AlInN2 in No. 166 (+1.5% uniaxial strain along [0001]) was studied in LDA, where its E(ε) − E(0) equals 3.126 meV/atom and its uniaxial stress σ (positive in tension) equals 6.802 GPa.

Within SevenNet-0 (machine-learned potential), K6TaNbSe16 in No. 5 (-2% biaxial strain in the (001) plane) is found to have an E(ε) − E(0) of 0.605 meV/atom and an avg. in-plane stress (+ = tension) of -0.161 GPa.

Within MACE-MPA-0 (machine-learned potential), SnSi3C4 in P-43m (-0.5% biaxial strain in the (111) plane) is found to have an E(ε) − E(0) of 0.786 meV/atom and an avg. in-plane stress (+ = tension) of -2.154 GPa.

Within PET-OMat-S+D3(BJ) (machine-learned potential), In8N5P3 in P3m1 (+1.5% biaxial strain in the (0001) plane) is found to have an E(ε) − E(0) of 3.815 meV/atom and an avg. in-plane stress (+ = tension) of 2.094 GPa.

Zn4SeTe3 in No. 160 (+1.5% uniaxial strain along [0001]) was studied in PET-MAD-S 1.6 (machine-learned potential), where its E(ε) − E(0) equals 1.511 meV/atom and its uniaxial stress σ (positive in tension) equals 1.221 GPa.

Within PBE+D3(BJ), Hf2ZrS6 in No. 12 (-1.5% biaxial strain in the (001) plane) is found to have an E(ε) − E(0) of 3.164 meV/atom and an avg. in-plane stress (+ = tension) of -1.609 GPa.

Within PET-OMAD-S (machine-learned potential), CaAl2HfO6 in No. 44 (+2.4% uniaxial strain along [100], other dimensions held) is found to have an E(ε) − E(0) of 5.443 meV/atom and a uniaxial stress σ (positive in tension) of 7.148 GPa.

Within MACE-MPA-0 (machine-learned potential), MgCdSn2O6 in No. 146 (+2% biaxial strain in the (0001) plane) is found to have an E(ε) − E(0) of 9.618 meV/atom and an avg. in-plane stress (+ = tension) of 6.056 GPa.

Within rigid-ion Morse (force field), SnSiO4 in P21 (+3.6% uniaxial strain along [100], other dimensions held) (remark: doubtful: it relaxed to a cell whose proportions differ from the given one's by over 8%) is found to have an E(ε) − E(0) of 2.337 meV/atom and a uniaxial stress σ (positive in tension) of 1.368 GPa.

Within r2SCAN, Ge3SiO8 in No. 148 (-3% biaxial strain in the (10-10) plane, other dimensions held) is found to have an E(ε) − E(0) of 38.10 meV/atom and an avg. in-plane stress (+ = tension) of -25.60 GPa.

L11 NiCu in R-3m (-2.4% uniaxial strain along [1-100]) was studied in EAM (force field), where its E(ε) − E(0) equals 3.965 meV/atom and its uniaxial stress σ (positive in tension) equals -4.564 GPa.

Ga7P4As3 in No. 146 (+0.5% biaxial strain in the (0001) plane) was studied in PET-MAD-S 1.6 (machine-learned potential), where its E(ε) − E(0) equals 0.585 meV/atom and its avg. in-plane stress (+ = tension) equals 0.842 GPa.

Within MACE-MPA-0 (machine-learned potential), WMnCo2P2 in Pmn21 (+2% biaxial strain in the (100) plane) is found to have an E(ε) − E(0) of 6.952 meV/atom and an avg. in-plane stress (+ = tension) of 4.579 GPa.

GaAlO3 in No. 8 (+2% biaxial strain in the (100) plane, other dimensions held) was studied in SevenNet-l3i5 (machine-learned potential), where its E(ε) − E(0) equals 10.01 meV/atom and its avg. in-plane stress (+ = tension) equals 7.464 GPa.

A sheet of NbMoS4 (-0.75% uniaxial strain in its plane, at right angles to a shortest lattice vector) was studied in PET-MAD-S 1.6 (machine-learned potential), where its E(ε) − E(0) equals 0.481 meV/atom and its uniaxial stress (tension positive) equals -0.663 N/m.

Within PET-MAD-S 1.6 (machine-learned potential), Mg3Al2N4 in No. 15 (-2.25% biaxial strain in the (010) plane, other dimensions held) is found to have an E(ε) − E(0) of 9.360 meV/atom and an avg. in-plane stress (+ = tension) of -6.405 GPa.